HSE06 gives the $\mathrm{Li_{Zn}}$ defect in ZnIn$_2$Te$_3$Se [P1] a charge-state transition level (0/1-) referenced to the VBM of 0.04 eV and a charge-state transition level (0/1-) under the CBM of 1.60 eV.

DD-RSH-CAM gives the $\mathrm{Va_{O}}$ defect in columbite-type MgV$_2$O$_6$ (site 8d at 0.08 0.12 0.6) (remark: further charges may be stable) a charge-state transition level (2+/1+) referenced to the VBM of 2.05 eV and a charge-state transition level (2+/1+) under the CBM of 2.44 eV.